Computed values

Compound & Space group & Method & Mean electron effective mass [electron masses] \\
\hline
Na2TlCl5 & Cmcm & r²SCAN+rVV10 & 0.69 \\
titanium nitride fluoride (TiNF) & Pmmn & r²SCAN+rVV10 & 0.76 \\
Li2RuTeO6 & Pnn2 & r2SCAN & 4.30 \\
Ba6Br3PRh2 & C2/m & r²SCAN+rVV10 & 1.40 \\
Rb2TaTe3 & P-1 & r²SCAN+rVV10 & 2.60 \\
Ge2O6Sn & C2/c & r2SCAN & 0.35 \\
FFeO3Se & P21/c & r²SCAN+U & 44.00 \\
CaSc2HfO6 & R3 & r2SCAN & 4.00 \\